Calculated properties

- α-caustic soda, -0.5% [100] uniaxial strain: DFT-PBE elastic strain energy 0.061 meV atom⁻¹, uniaxial normal stress (compression negative) -0.368 GPa
- hexagonal Ga3NSe3 in P-62m: PBE+D3(BJ) enthalpy of formation -0.18 eV per atom
- monoclinic H2CdSiO4 in Pm: DFT-PBEsol hole eff. mass (directional harmonic avg.) 1.264 m_e
- orthorhombic PdPtGeSi in Pmn21: DFT (r2SCAN) near-Fermi-level density of states (DOS, window half-width ≈ 0.2 eV) 0.249 states/eV per atom